amorphous form of InGaZnO4, O atom (neighbours Zn at 2.02 Å (which has 3 O), Zn at 2.03 Å (4 O), In at 2.16 Å (6 O), In at 2.17 Å (6 O); 2.52 Å from the defect) at an O vacancy (charge 0; the missing O was bonded to 1 Ga and 2 Zn; nearest metals Ga at 1.5 Å, Zn at 1.5 Å, Zn at 2.2 Å, Ga at 3.2 Å and Ga at 3.6 Å), broadened by 1 eV, energy scale aligned to the experimental peak of ZnO | LAK with a full core hole on r2SCAN geometries (remark: such values missed their lab check; a learned potential made the glass) | O K-edge absorption onset at a cross section of 0.25 Mb: 531.55 eV | absorption-weighted mean photon energy ⟨E⟩ at the O K edge from 528 to 548 eV: 538.54 eV | E_peak (O K-edge XAS, peak 1 of 2): 533.1 eV | energy of the 2nd of 2 maxima in the oxygen K-edge X-ray absorption spectrum: 538.6 eV